Calculated properties

Li₂GaC₃ (P3̄m1, no. 164) | r²SCAN+rVV10 | magnetic moment: 0.00 μB per atom
BiAsO₅ (Cc, no. 9) | r²SCAN+rVV10 | magnetic moment: 0.00 μB per atom
RbAg₂Se₂ (P4/mmm, no. 123) | DFT (PBEsol) | magnetic moment: 0.00 μB per atom
InMo₃S₃ (P6₃/m, no. 176) | r²SCAN+rVV10 | magnetic moment: 0.00 μB per atom
cadmium metaborate (CdB₂O₄) (P6₃, no. 173) | DFT (r2SCAN) | magnetic moment: 0.00 μB per atom
HfBeC (P6₃/mmc, no. 194) | DFT (r2SCAN) | magnetic moment: 0.00 μB per atom
MgSi4C3N2 (I-4m2) | r²SCAN+rVV10 | magnetic moment: 0.00 μB per atom
Tl₂CaTe₂ (R3̄m, no. 166) | rev-vdW-DF2 | magnetic moment: 0.00 μB per atom